Computed values

bare amorphous Al2O3, surface Al atom (bonded to 4 O, and to Cl of the adsorbate; 1.0 Å below the adsorbate-free surface's top heavy atom) beside reacted AlMe2Cl (split into C2H6Al (on Al and O) and Cl (on Al)), coverage 0.90 per nm² by r2SCAN+rVV10 (remark: one small patch, and a learned potential made the glass; other products may be lower) -> d_min(Al–O) 1.81 Å, largest bond length d(Al–O) 1.91 Å, surface–adsorbate Al–Cl bond length 2.21 Å